Calculated properties

[GGA-PBEsol] InNaTe2 (space group P-4m2, #115): bulk modulus = 25 GPa
[GGA-PBEsol] LuCaS2 (space group P4/mmm, #123): bulk modulus = 87 GPa